DFT results

At the DFT (PBEsol) level, rhombohedral magnesium molybdenum nitride (MgMo₃N₄) in R3̄m shows a resistivity at 300 K of a square wire 8 nm wide of 23.6 μΩ cm.
According to DFT (PBEsol), tetragonal Ni₂CaB₂N in I4/mmm has a resistivity at 300 K of a square wire 8 nm wide of 34.5 μΩ cm.
According to DFT (PBEsol), tetragonal intermetallic BaNiSn₃ in I4mm has a resistivity at 300 K of a square wire 8 nm wide of 38.2 μΩ cm.
According to DFT (PBEsol), orthorhombic lithium lanthanum tin silicide (LiLaSnSi) in Cmcm has a resistivity at 300 K of a square wire 8 nm wide of 34.9 μΩ cm.
At the DFT (PBEsol) level, tetragonal scandium titanium germanide (ScTiGe) in P4/nmm shows a resistivity at 300 K of a square wire 8 nm wide of 45.9 μΩ cm.
At the DFT (PBEsol) level, cubic intermetallic PdBe₄Zn in F4̄3m shows a resistivity at 300 K of a square wire 8 nm wide of 37.4 μΩ cm.
At the DFT (PBEsol) level, Sr2GaSi3 in P3m1 shows a resistivity at 300 K of a square wire 8 nm wide of 54.6 μΩ cm.
According to DFT (PBEsol), hexagonal barium cadmium iodide (Ba₂Cd₂I) in P6₃/mmc has a resistivity at 300 K of a square wire 8 nm wide of 53.2 μΩ cm.